LaPt₂B (P6₂22) / DFT-r2SCAN / bulk modulus B 136 GPa
CdGaAl3Sb4Se (R3m) / r2SCAN+rVV10 / bulk modulus B 56 GPa
calcium scandate (CaSc₂O₄) (Cmcm) / DFT-r2SCAN / bulk modulus B 162 GPa
CsHgBrCl₂ (P4/mmm) / DFT-r2SCAN / bulk modulus B 32 GPa
Gd₂Hg (Pnma) / r2SCAN+rVV10 / bulk modulus B 57 GPa
Ba2Rh3 (Cmce) / DFT-r2SCAN / bulk modulus B 61 GPa
TbSnGe (Cmcm) / DFT-r2SCAN / bulk modulus B 72 GPa
Ti₃RhN (Cmcm) / DFT-r2SCAN / bulk modulus B 201 GPa
PbSnO2 (Pmmn) / r2SCAN+rVV10 / bulk modulus B 27 GPa
CNSOF₅ (P1̄) / r2SCAN+rVV10 / bulk modulus B 13 GPa
HfZr₂N₄ (Cmc2₁) / DFT-r2SCAN / bulk modulus B 240 GPa
TaPdPt2 (Pmmn) / r2SCAN+rVV10 / bulk modulus B 278 GPa
La3PBr3 (I4132) / DFT-r2SCAN / bulk modulus B 35 GPa
CuAu-type LiBi / DFT-r2SCAN / bulk modulus B 38 GPa
Sn₃Sb₄ (R3̄m) / r2SCAN+rVV10 / bulk modulus B 44 GPa
Sc5C (R-3m) / DFT-r2SCAN / bulk modulus B 68 GPa
Ba₂MnI₆ (P2₁/c) / r2SCAN+U+rVV10 / bulk modulus B 21 GPa
sodium hexafluorobismuthate (NaBiF₆) (R3̄) / r2SCAN+rVV10 / bulk modulus B 19 GPa
Li4V5O10 (P1) / r2SCAN+U / bulk modulus B 113 GPa
sodium indate (NaInO₂) (R3̄m) / r2SCAN+rVV10 / bulk modulus B 109 GPa
CsCl-type HfOs / DFT-r2SCAN / bulk modulus B 237 GPa
MnRh₃ (Pm3̄m) / r2SCAN+rVV10 / bulk modulus B 230 GPa
Hg₅Br₂ (C2/m) / r2SCAN+rVV10 / bulk modulus B 21 GPa
Zr3AlO (Pm-3m) / r2SCAN+rVV10 / bulk modulus B 145 GPa